Computed values

[LAK on r2SCAN geometries] In-Ga-Zn oxide (amorphous, 2:1:3 metal atomic ratio), In atom (bonded to 6 O; 3.39 Å from the defect) at interstitial H (charge -1; as H on metal; nearest metals Zn at 1.6 Å, Zn at 1.7 Å, In at 2.9 Å, In at 3.1 Å and Zn at 3.3 Å) (remark: such values missed their lab check, which had only other elements; a learned potential made the glass; usually not the lowest form at this charge): quadrupole coupling C_Q of ¹¹⁵In = 92 MHz
[r2SCAN+rVV10] adsorbed Mo6 cluster on the basal plane of monolayer 1T-HfS2, most stable isomer lying flat on the surface (remark: the program warned about an electronic state; the flat form isn't level): shortest Mo-Mo distance within the cluster = 2.16 Å, shortest distance to a surface S atom = 2.32 Å, net Bader charge on the cluster = 2.15 e, net Hirshfeld spin moment on the cluster = 0.1 μB, adhesion energy against the free cluster frozen in this shape (positive if bound) = 9.34 eV